Computed values

## HfZrCo2B6 (C2/m)
MACE-MPA-0 (machine-learned potential) results
ΔHf: -0.66 eV per atom